compound & space group & functional & result \\
\hline
monoclinic TcMnO$_{3}$ & C2/c & r2SCAN+U & E$_{form}$ -1.83 eV atom⁻¹ \\
berlinite (aluminum phosphate) & - & DD-RSH-CAM & computed DD-RSH-CAM minimum direct gap minus fundamental gap 0.09 eV \\
trigonal BeMnCaP$_{2}$(01$\bar{1}$3) & P$\bar{3}$m1 & r2SCAN & E$_{surf}$ 0.73 J/m² \\
orthorhombic In$_{2}$Ge$_{3}$Sb$_{2}$ & Imm2 & r2SCAN+rVV10 & E$_{form}$ -0.02 eV atom⁻¹ \\